DFT results

Task: estimate the r²SCAN+rVV10 result for Pt3Si(10-1) on top of La2Hf2O7(110) (remark: this method failed a lab check: work of separation).
Answer: work of separation 1.38 J/m²

Q: What does r²SCAN+rVV10 give for Pd(100) on top of Cs2HgO2(110), lattice match 2 (remark: this method failed a lab check: work of separation)?
A: The work of separation is 1.05 J/m².